At the HSE06 hybrid DFT level, a neutral carbon interstitial (Cᵢ) in Nb₃Ta₂HfN₆ (P6̄m2) (supercell of 48 atoms) shows an electronic density of states near the Fermi level (within about 0.4 eV) of 0.162 states/eV per atom.
At the HSEsol level, GeSiCSn (Pm) shows an electronic density of states near the Fermi level (within about 0.4 eV) of 0.108 states/eV per atom.
At the r2SCAN meta-GGA level, a neutral vacant oxygen site (Va(O)) in Cu₇CaO₁₂ (Im3̄) (supercell of 40 atoms) shows an electronic density of states near the Fermi level (within about 0.4 eV) of 0.429 states/eV per atom.
According to DFT-LDA, Hf substituting for Ti in Ba2Ti2O5 (P4/mmm) (1 in 8) has an electronic density of states near the Fermi level (within about 0.4 eV) of 0.370 states/eV per atom.
According to r²SCAN+SOC, In substituting for Zn (next to 4 Ag, 2 Al and 6 Zn) in Ag2Zn5Al (I4/mmm) (1 in 20) has an electronic density of states near the Fermi level (within about 0.4 eV) of 0.285 states/eV per atom.
At the OFR2 level, silicon on a lattice site (Si(Au)) in fcc gold (1/27 substitution) shows an electronic density of states near the Fermi level (within about 0.4 eV) of 0.321 states/eV per atom.
According to HSE06 hybrid DFT, Nb₄Ta₃C₃N₄ (P3m1) has an electronic density of states near the Fermi level (within about 0.4 eV) of 0.351 states/eV per atom.
According to r2SCAN meta-GGA, Zr substituting for Y in Y2RuFe3 (P63/mmc) (8.33% Zr) has an electronic density of states near the Fermi level (within about 0.4 eV) of 0.687 states/eV per atom, a spin polarisation of the electronic states near the Fermi level of -42.25 %, a total spin magnetic moment of the cell of 40.39 Bohr magnetons and a largest local spin magnetic moment μ_spin of 2.787 Bohr magnetons.